Simulation summary

According to rev-vdW-DF2, an ordered monolayer of the phosphonic acid C12H27O3P (R-PO(OH)2 → RPO3H* + ½ H2, R = dodecyl) on pristine (110) facet of Ta (3.72 molecules per nm², 2 per cell) has an average number of bonds formed with the substrate of 3 per molecule.
At the r2SCAN level, an interstitial oxygen atom in ordered Mg<sub>0.25</sub>Zn<sub>0.75</sub>Se in P-43m (an ordered alloy) (remark: the spin is unsure; a lower state may be missing) shows an unpaired electron count at charge +1 of 1, an unpaired electron count at charge 0 of 0.0, an unpaired electron count at charge -2 of 0.0 and a μ_O in the PAW sphere at defect charge state q = +1 of 0.11 Bohr magnetons.
According to r2SCAN+rVV10, the reaction Si-O + NH3 → Si-NH2 + H-O of one molecule with one Si-O bond in densified a-SiO<sub>2</sub> (at one 1.62 Å bond picked as typical, with the attacked Si bonded to 4 O, and the leaving O to 2 Si at an angle of 137° to the bond) (remark: not checked against measurements; the glass is a bond-switching model; other bonds change too) has a pre-reaction complex (PRC) formation energy from the free gas molecule and the empty glass host of -0.04 eV.
At the r2SCAN+rVV10 with HSE06 band edges level, bismuth replacing molybdenum in 2H-molybdenum diselenide in P6<sub>3</sub>/mmc (remark: not converged with the cell's size; this method missed its lab check on levels) shows a zero-phonon transition energy for electron capture by the q = 0 defect of 0.89 eV, a d<sub>FC</sub> (electron capture, initial charge state 0) of 0.03 eV and a spectral width of the emission at T = 300 K (e⁻ capture, initial q = 0) of 0.09 eV.
According to r2SCAN+rVV10//rev-vdW-DF2, SiH<sub>3</sub>N(CH<sub>3</sub>)<sub>2</sub>(ads) → SiH<sub>2</sub>N(CH<sub>3</sub>)<sub>2</sub>(ads) + H(ads) on Si-terminated tetragonal MoSi<sub>2</sub>(112), C<sub>6</sub>H<sub>6</sub>-precovered at 1.8 nm⁻² (1.65 nm² cell) (remark: the same calculation in rev-vdW-DF2 missed its lab check on clean surfaces' barriers; an adsorbed state may be short-lived; the barrier may be too high, as the path starts above the reactants' lowest state) has an energy barrier for the surface reaction from the adsorbed initial state of 0.76 eV.
According to optB88-vdW on rev-vdW-DF2 geometries, an ordered monolayer of the phosphonic acid C11H26NO3P (R-PO(OH)2 → RPO3H* + H*, R = 11-aminoundecyl, H* on a surface anion) on bare wurtzite ZnO(10-10) (3.98 molecules per nm², 2 per cell) (remark: not checked against measurements; a proton has passed between the heads, so the equation gives their average form) has an energy of reaction per attached molecule starting from the unfunctionalised substrate and the gas (negative if downhill) of -4.35 eV.
At the r2SCAN on r2SCAN+rVV10 geometries level, a surface Co atom (bonded to 9 Co, and to O and C of the adsorbate; 0.1 Å above the adsorbate-free surface's top heavy atom; one of 3 alike) beside intact adsorbed W(CO)6 on bare Co(0001) (coverage 1.19 per nm²) (remark: at best metastable, as a reacted form is lower) shows a net Bader charge of the cobalt atom in the ground state of 0.17 e, a Q<sub>Bader</sub> of Co (final state, incl. core-hole charge) of 0.04 e, a Co atomic spin moment (ground state) of 1.83 Bohr magnetons and a μ<sub>spin</sub>(Co) with the core hole of 0.50 Bohr magnetons.
According to rev-vdW-DF2//r2SCAN+rVV10, the etch step (*Si)(*SiH)Si(OH)2 + OH(g) → Si-O-Si, with the radical bridging the two atoms whose bond has parted (OH• breaking the Si-Si chain bond; once the site has reacted with 1 H2O) on H-terminated Si(110) with one H per top-layer Si atom (1.25 nm² cell) (remark: not checked against measurements) has a reaction energy ΔE<sub>r</sub> from the isolated reactants to the product of -2.61 eV.
According to r2SCAN, an As dangling bond (backed by three Ga) with added H near the interface of HfO2 on GaAs(110) (1.1 Å into the GaAs from interface 2, the lower (110) face of GaAs against HfO2) (remark: one site in one model; a lower structure may be missing; not checked against measurements) has a binding energy of H relative to a free H atom (positive if bound), charge state 0 before and after binding of 3.00 eV, an E<sub>bind</sub>(H) (relative to the isolated atom, ε<sub>F</sub> at the VBM of GaAs, positive if exothermic) of 2.92 eV, a binding energy with respect to free atomic hydrogen for a mid-gap Fermi level in GaAs (positive means favourable) of 2.50 eV and a hydrogen binding energy referenced to the isolated atom in the n-type limit (Fermi energy at the CBM of GaAs, positive if favorable) of 2.07 eV.
According to r2SCAN with half a core hole, an O atom (neighbours Ga at 1.84 Å (which has 4 O), Ga at 2.03 Å (5 O), Ga at 2.16 Å (5 O), In at 2.25 Å (6 O)) in amorphous mixed oxide of indium, gallium and zinc in the atomic proportions 2:3:1 (defect-free, quenched sample 1, 1 eV broadening, energy scale calibrated to ZnO's measured peak) (remark: such values missed their lab check; a learned potential made the glass) has a rising-edge energy at 0.25 Mb in the O K-edge absorption spectrum of 532.77 eV, a spectral centroid E<sub>c</sub> of the oxygen K-edge absorption in the range 528 to 548 eV of 538.99 eV, a 1st peak energy in O K-XANES (of 3 peaks) of 535.3 eV, an O K-edge photoabsorption peak location (no. 2 of 3) of 537.5 eV and a photon energy at the 3rd of 3 O K-edge absorption maxima of 541.7 eV.
According to r2SCAN, nitrogen at the coincidence interface joining Ru(0001) to β-Si<sub>3</sub>N<sub>4</sub>(0001) (one solute atom per 1.58 nm², matched at 25:3 surface cells, rotated by 30°, Si3N4 strained by 2.6% and 2.6%) (remark: not checked against measurements; an idealized interface, with no sites tried inside the Si3N4; the fracture surfaces are metastable; includes a transfer of charge that parted faces wouldn't have) has an E<sub>seg</sub>,FS (interstitial site in bulk Ru, solute on the Si<sub>3</sub>N<sub>4</sub> fracture surface, negative if favourable) of -0.71 eV.
According to RPBE//rev-vdW-DF2, SiHI<sub>3</sub>(ads) → SiHI<sub>2</sub>(ads) + I(ads) on CoSi<sub>2</sub>(110) with mixed Co/Si termination (remark: an earlier saddle may be higher; it probably has a faster way to split; no saddle, and the path may rise further; the reactant is unbound in this method, so this means little) has an energy barrier of the proposed pathway from the adsorbed reactant of 0.29 eV.
According to G0W0@ωB97X-D3(BJ)//ωB97X-D3(BJ), gaseous AsH2(NCO) (name: (isocyanato)arsine) has a binding energy of occupied level 7 counted down from the HOMO, degenerate levels counted once of 17.5 eV.
According to r2SCAN+rVV10, a Mo atom (in C5MoO5; bonded to 4 C and O, and to 2 Pt of the surface) of reacted Mo(CO)6 (split into C5MoO5 (on Pt) and CO (on Pt)) on bare Pt(111) (coverage 0.94 per nm²) (remark: other products may be lower) has a shortest Mo–C bond of 1.99 Å, a longest Mo–C bond of 2.14 Å, a molybdenum–oxygen bond length of 2.36 Å, a shortest Mo–Pt bond length to the surface of 2.62 Å, a longest Mo–Pt bond length to the surface of 2.63 Å and a Δz above the uppermost heavy atom of the adsorbate-free surface of 2.1 Å.
At the DD-r2SCAN level, platinum replacing aluminum in aluminum nitride (net spin 2 μB at charge -1 and 1 μB at charge -2) (remark: such values missed their lab check) shows a vertical emission energy for radiative capture of an electron by the defect in charge state -1 of 1.70 eV, a vertical optical transition energy for electron ionization at q = -2 of 3.41 eV, a vertical emission energy for radiative capture of a hole by the defect in charge state -2 of 3.24 eV and an E<sub>abs</sub> for hole photoemission to the valence band from q = -1 (vertical) of 4.94 eV.
At the CCSD(T)//ωB97X-D3(BJ) level, the gas-phase ion-pair formation e⁻ + BCl2(OtBu) → BCl(OtBu)⁺ + Cl⁻ + e⁻ (remark: not checked against measurements) shows a thermodynamic threshold (T = 0 K) of 7.62 eV.